Calculated properties

Al5GaLa2 (Amm2), (010) facet, 9.9 Å thick / r²SCAN+SOC (remark: doubtful: it includes the strain energy of another functional's geometry) / surface energy 1.20 J/m²
Co2La3Ge4 (C2/m), (010) facet, 6.2 Å thick / BEEF-vdW (remark: doubtful: it includes the strain energy of another functional's geometry) / surface energy 1.22 J/m²
In5GaAs2Sb4 (C2), (100) surface, 20.1 Å film / r²SCAN+D3(BJ)-ATM / surface energy 0.55 J/m²
AgScSe2 (P-3m1), (10-10) facet, 10.0 Å thick / MACE-MPA-0 (machine-learned potential) / surface energy 0.48 J/m²
PdBaAs (P-6m2), (11-20) facet, 10.8 Å thick / r2SCAN / surface energy 0.86 J/m²
In3CuRh2La3 (P-62m), (10-10) facet, 6.5 Å thick / HSEsol (remark: doubtful: it includes the strain energy of another functional's geometry) / surface energy 1.17 J/m²
PbBa4At4 (C2/m), (001) facet, 10.6 Å thick / HSE06 / surface energy 0.08 J/m²
Ga4InAs5 (I-4m2), (100) facet, 6.1 Å thick / r2SCAN / surface energy 0.72 J/m²
BiCo2O6 (P-31m), (11-20) facet, 7.3 Å thick / PBEsol (remark: doubtful) / surface energy 1.26 J/m²
AlPtLa (Pnma), (001) facet, 3.9 Å thick / HSE06 (remark: doubtful: it includes the strain energy of another functional's geometry) / surface energy 0.97 J/m²
PtRh4Mg5 (P4/mmm), (110) facet, 4.4 Å thick / PET-MAD-S 1.6 (machine-learned potential) / surface energy 1.61 J/m²
Sn2Co (I4/mcm), (100) facet, 9.4 Å thick / HSE06 (remark: doubtful: it includes the strain energy of another functional's geometry) / surface energy 0.93 J/m²
MgNiN (P4/mmm), (110) surface, 13.2 Å film / PET-OMat-S (machine-learned potential) / surface energy 0.76 J/m²
AuMnO3 (P21/m), (100) facet, 13.3 Å thick / PBEsol (remark: not the ground state) / surface energy 0.87 J/m²
Al4Pd5Mg (P4/mmm), (110) facet, 6.4 Å thick / PET-MAD-S 1.6 (machine-learned potential) / surface energy 1.33 J/m²
ZrLi2O3 (Cmmm), (010) facet, 14.2 Å thick / vdW-DF-cx (remark: doubtful: it includes the strain energy of another functional's geometry) / surface energy 0.79 J/m²